With DFT-r2SCAN, we obtain for K<sub>4</sub>CdAs<sub>2</sub> in R-3m (remark: doubtful: it includes the strain energy of another functional's geometry) a formation energy of -0.55 eV per atom.